Calculations on PbH3BCl5NSi [P21/m] with r²SCAN+rVV10 yield a volume of 21.0 Å³ per atom.